Computed values

strontium magnesium oxide SrMg2O3 (space group Immm) by PET-OMAD-S (machine-learned potential) (remark: without LO-TO splitting) -> ω_max(Γ) 561 cm⁻¹